Relaxed structures from a DFT study of Zn2SnO4 (P4122) with Ge on 3.12% of the Zn sites (7.7×10²⁰ cm⁻³); periodic array of neutral dopants, site beside 6 O, at the undoped r2SCAN lattice

They can include metastable forms, forms that only their symmetry keeps from distorting, and reference structures, such as a clean host or a free molecule. Many lattices were held, and may come from another functional.

A doped cell (1 Ge, 64 O, 16 Sn and 31 Zn atoms), relaxed in r2SCAN on the undoped crystal's lattice:
112
Lattice="6.133 6.133 8.6148 6.133 -6.133 -8.6148 -6.133 6.133 -8.6148" pbc="T T T"
Ge 1.54 1.54 -13.999
O 1.53 -0.114 -12.857
O 2.928 -1.574 -10.847
Zn 1.368 0 -10.747
O 0.063 1.58 -10.713
O 2.911 1.59 -10.686
Sn 1.424 3.105 -10.721
Zn 4.575 -1.558 -9.692
Zn -1.567 4.565 -9.692
Zn 4.581 4.575 -9.689
O 1.562 0.062 -8.667
O 1.576 2.929 -8.669
O 4.565 0.057 -8.562
Zn -0.007 1.378 -8.612
Sn 3.067 1.43 -8.616
O 4.559 -3.205 -8.536
O -1.58 2.921 -8.533
O 4.555 2.923 -8.535
Zn 1.556 -1.555 -7.541
Zn 1.554 4.589 -7.532
O 6.019 -4.603 -6.526
Sn 4.671 -3.056 -6.467
Zn 4.759 -0.005 -6.465
O -0.059 1.566 -6.516
O 3.205 1.572 -6.544
O 6.073 1.56 -6.519
Sn -1.433 3.064 -6.466
Sn 4.698 3.058 -6.467
Zn -1.347 6.131 -6.48
Zn 4.698 6.104 -6.47
O 3.196 -1.566 -6.377
O 6.069 -1.58 -6.411
O -2.932 4.545 -6.374
O -0.06 4.567 -6.403
O 3.201 4.552 -6.374
O 6.066 4.563 -6.412
Zn 1.555 1.555 -5.384
Zn 7.69 1.564 -5.392
Zn 1.564 7.69 -5.376
O 4.545 -2.932 -4.395
O 4.567 -0.06 -4.365
O -1.566 3.196 -4.391
O 4.552 3.201 -4.394
O -1.58 6.069 -4.358
O 4.563 6.066 -4.357
Sn 3.064 -1.433 -4.303
Sn 9.207 -1.404 -4.292
Zn 6.131 -1.347 -4.289
O 1.566 -0.059 -4.253
Sn -3.056 4.671 -4.302
Sn 3.058 4.698 -4.301
Zn 6.104 4.698 -4.298
Zn -0.005 4.759 -4.303
O 7.658 -2.811 -4.155
O 7.708 -0.025 -4.249
O 1.572 3.205 -4.225
O 7.71 3.195 -4.22
O 1.56 6.073 -4.25
Zn -1.555 1.556 -3.227
Zn 4.589 1.554 -3.237
Zn -1.566 7.693 -3.233
Zn 4.574 7.688 -3.227
O 2.921 -1.58 -2.236
O 9.074 -1.553 -2.215
O 6.182 -1.536 -2.175
Zn 1.378 -0.007 -2.156
Zn 7.515 0.014 -2.153
Sn 1.43 3.067 -2.153
O 0.057 4.565 -2.206
O 2.923 4.555 -2.234
O 6.191 4.569 -2.204
Zn 1.374 6.131 -2.151
Sn 1.428 9.195 -2.154
O 0.062 1.562 -2.101
O 2.929 1.576 -2.099
O 6.194 1.573 -2.101
O 9.065 1.584 -2.071
Sn 7.566 3.07 -2.148
O 0.052 7.695 -2.102
O 2.923 7.705 -2.071
Zn 4.575 4.581 -1.079
O 1.58 0.063 -0.055
O 7.706 0.061 -0.052
O 1.59 2.911 -0.082
O 7.717 2.933 -0.083
O 1.562 6.185 -0.052
O 1.572 9.055 -0.083
O 4.597 0.049 0.022
Zn 0 1.368 -0.022
Sn 3.105 1.424 -0.048
Zn 6.147 1.382 0
Sn 9.203 1.433 -0.006
Zn -0.002 7.507 -0.003
Sn 3.062 7.561 0
O 10.702 0.058 0.05
O 4.58 2.941 0.061
O 4.565 6.192 0.054
Zn 1.56 4.567 1.079
Zn 1.555 10.707 1.073
O 3.322 1.525 2.001
O 6.108 1.575 2.095
O 9.328 1.577 2.067
Sn 4.729 3.074 2.139
O 3.207 7.705 2.069
O 3.206 4.543 2.244
O 6.082 4.583 2.21
Zn 4.75 6.135 2.152
O 4.543 3.206 4.217
Zn 6.135 4.75 4.309
O 4.583 6.082 4.251
O 7.705 3.207 4.392
O 6.192 4.565 6.407

A doped cell (1 Ge, 64 O, 16 Sn and 31 Zn atoms), relaxed in r2SCAN on the undoped crystal's lattice:
112
Lattice="6.133 6.133 8.6148 6.133 -6.133 -8.6148 -6.133 6.133 -8.6148" pbc="T T T"
O -0.084 1.535 -15.052
Zn 1.58 1.557 -13.975
Sn 3.061 -1.434 -12.92
O 1.562 -0.064 -12.865
Zn -1.554 1.563 -11.84
O 2.91 -1.574 -10.855
Zn 1.374 -0.003 -10.766
Sn 1.431 3.067 -10.768
O 0.06 1.566 -10.712
O 2.928 1.581 -10.685
Zn 4.556 -1.526 -9.701
Zn 4.575 4.535 -9.725
Zn -1.552 4.571 -9.695
O 1.566 0.06 -8.67
O 1.575 2.93 -8.697
O 4.571 0.077 -8.559
Zn 0 1.375 -8.615
Sn 3.063 1.436 -8.613
O 4.399 -3.112 -8.51
O -1.575 2.93 -8.533
O 4.556 2.933 -8.531
Zn 1.562 -1.558 -7.543
Zn 1.552 4.571 -7.534
Sn 4.692 -3.058 -6.465
Zn 4.759 0.002 -6.467
O -0.06 1.566 -6.518
O 3.204 1.586 -6.544
O 6.075 1.571 -6.515
Sn -1.431 3.067 -6.462
Sn 4.699 3.069 -6.46
Zn -1.38 6.132 -6.451
O 3.202 -1.57 -6.375
O 6.08 -1.574 -6.419
O -2.927 4.559 -6.377
O -0.06 4.568 -6.403
O 3.205 4.568 -6.375
O 6.058 4.585 -6.409
Zn 4.695 6.133 -6.387
Zn 1.554 1.563 -5.39
Zn 7.689 1.554 -5.385
Zn 1.548 7.684 -5.368
O 4.558 -2.927 -4.393
O 4.577 -0.063 -4.372
O -1.581 3.209 -4.391
O 4.554 3.204 -4.391
O -1.569 6.071 -4.355
Sn 3.075 -1.438 -4.317
Zn 6.139 -1.383 -4.315
O 1.576 -0.067 -4.286
O 7.702 -0.062 -4.26
Sn 3.058 4.695 -4.298
Zn -0.006 4.75 -4.3
Zn 6.128 4.753 -4.3
O 4.557 6.066 -4.328
O 7.714 -2.924 -4.224
O 1.575 3.206 -4.222
O 7.703 3.203 -4.229
O 1.556 6.07 -4.243
Zn 4.585 1.551 -3.246
Zn -1.557 7.687 -3.229
O 2.928 -1.565 -2.24
O 6.193 -1.565 -2.212
O 9.06 -1.574 -2.238
Zn 1.438 0 -2.228
Zn 7.513 -0.001 -2.163
O 0.084 1.535 -2.178
Sn 1.441 3.075 -2.15
Sn 7.55 3.066 -2.158
O 0.053 4.559 -2.196
O 2.931 4.563 -2.24
O 6.183 4.568 -2.21
Sn 1.434 9.202 -2.155
O 2.927 1.553 -2.077
O 6.191 1.553 -2.112
O 9.058 1.577 -2.064
Zn 1.374 6.134 -2.148
O 0.058 7.704 -2.1
O 2.929 7.719 -2.071
Zn 4.571 4.575 -1.072
O 7.701 0.05 -0.056
O 7.657 2.92 -0.085
O 1.734 3.021 -0.105
O 1.562 6.21 -0.056
O 1.577 9.066 -0.084
O 1.55 0.055 -0.032
O 10.716 0.055 0.032
Ge 0 1.286 0
Zn 6.133 1.373 0
Sn 3.106 1.453 -0.009
Sn 9.16 1.453 0.009
Zn 0 7.524 0
Sn 3.07 7.569 -0.002
O 4.565 0.05 0.056
O 4.609 2.92 0.085
O 4.567 6.193 0.055
Zn 1.577 4.607 1.086
Zn 1.558 10.668 1.11
O 3.208 1.577 2.064
O 6.075 1.553 2.112
O 9.339 1.553 2.077
O 3.205 7.714 2.07
Sn 4.716 3.066 2.158
O 3.223 4.559 2.24
O 6.083 4.568 2.21
Zn 4.759 6.13 2.151
O 4.563 3.203 4.229
Sn 3.072 4.699 4.305
Zn 6.138 4.753 4.3
O 4.571 6.069 4.25
O 7.712 3.204 4.391
Zn 4.553 7.69 5.36
O 6.208 4.585 6.409

A doped cell (1 Ge, 64 O, 16 Sn and 31 Zn atoms), relaxed in r2SCAN on the undoped crystal's lattice:
112
Lattice="6.133 6.133 8.6148 6.133 -6.133 -8.6148 -6.133 6.133 -8.6148" pbc="T T T"
Zn 1.596 1.554 -13.99
Sn 3.063 -1.43 -12.921
O 1.554 -0.054 -12.875
Zn -1.557 1.556 -11.817
O 2.932 -1.58 -10.845
Zn 1.379 0.004 -10.767
Sn 1.434 3.063 -10.769
O 0.06 1.564 -10.708
O 2.929 1.573 -10.691
Zn 4.582 -1.526 -9.718
Zn -1.549 4.546 -9.7
Zn 4.595 4.548 -9.722
O 1.565 0.059 -8.674
O 1.577 2.921 -8.698
O 4.699 -3.292 -8.555
O 4.573 0.05 -8.554
Zn 0 1.379 -8.615
Sn 3.068 1.43 -8.62
O -1.584 6.162 -8.561
O -1.577 2.921 -8.532
O 4.558 2.941 -8.535
Zn 1.547 -1.541 -7.54
Zn 1.549 4.546 -7.529
O 6.109 -4.577 -6.681
Zn 4.76 0.012 -6.457
O -0.06 1.564 -6.522
O 3.212 1.576 -6.547
O 6.082 1.569 -6.521
Sn -1.434 3.063 -6.46
Sn 4.703 3.065 -6.459
Zn -1.375 6.128 -6.455
Sn 4.689 -3.05 -6.434
O 3.206 -1.581 -6.392
O 6.072 -1.572 -6.398
O -2.937 4.562 -6.385
O -0.061 4.567 -6.403
O 3.215 4.578 -6.389
O 6.057 4.59 -6.403
Zn 4.718 6.122 -6.413
Zn 1.557 1.556 -5.413
Zn 7.692 1.558 -5.382
Zn 1.548 7.691 -5.381
O 4.565 -2.938 -4.38
O 4.57 -0.055 -4.365
O -1.572 3.2 -4.38
O 4.551 3.208 -4.385
O -1.567 6.078 -4.367
O 4.574 6.088 -4.358
Sn 3.066 -1.425 -4.309
Zn 6.137 -1.37 -4.297
O 1.559 -0.045 -4.257
Sn 3.067 4.708 -4.306
Zn 6.132 4.746 -4.295
Zn -0.004 4.763 -4.317
O 1.563 6.078 -4.25
O 7.705 -2.933 -4.235
O 7.7 -0.055 -4.248
O 1.568 3.195 -4.234
O 7.704 3.206 -4.222
Zn 4.585 1.558 -3.234
Zn -1.559 7.691 -3.233
O 2.918 -1.555 -2.226
O 6.194 -1.566 -2.212
O 9.07 -1.571 -2.23
Zn 1.415 -0.011 -2.202
Zn 7.508 -0.005 -2.16
Sn 1.444 3.083 -2.181
O 0.061 4.561 -2.217
O 2.927 4.552 -2.223
O 6.191 4.572 -2.207
Zn 1.373 6.145 -2.157
Sn 1.43 9.198 -2.155
O 2.897 1.561 -2.065
O 6.185 1.56 -2.075
O 9.062 1.572 -2.058
Sn 7.559 3.069 -2.15
O 0.051 7.702 -2.094
O 2.921 7.709 -2.068
O 0.024 1.556 -1.934
Zn 4.586 4.592 -1.074
O 7.717 0.029 -0.053
O 1.434 2.841 -0.06
O 7.735 2.934 -0.073
O 1.56 6.183 -0.061
O 1.575 9.074 -0.08
O 1.415 0.16 -0.013
O 10.851 0.16 0.013
Ge 0 1.436 0
Sn 3.093 1.423 -0.003
Zn 6.133 1.355 0
Sn 9.173 1.423 0.003
Zn 0 7.516 0
Sn 3.065 7.563 0.005
O 4.531 2.934 0.073
O 4.568 6.192 0.06
Zn 1.551 4.607 1.103
Zn 1.538 10.681 1.107
O 3.204 1.572 2.058
O 6.081 1.56 2.075
O 9.369 1.561 2.065
Sn 4.707 3.069 2.15
O 3.204 7.706 2.076
O 3.201 4.553 2.23
O 6.075 4.572 2.207
Zn 4.754 6.136 2.153
O 4.562 3.206 4.222
Sn 3.07 4.703 4.306
Zn 6.134 4.746 4.295
O 4.579 6.079 4.26
O 7.714 3.208 4.385
Zn 4.537 7.687 5.375
O 6.209 4.59 6.403
